First-principles data

r²SCAN+rVV10 run on tetragonal HgCdTe2(001) [zincblende (100)] on top of orthorhombic yttrium fluoride (010) finished: interfacial work of separation = 0.222 J m-2, minimum atom–atom distance between film and substrate = 2.79 Å, interface dipole potential = 0.00112 eV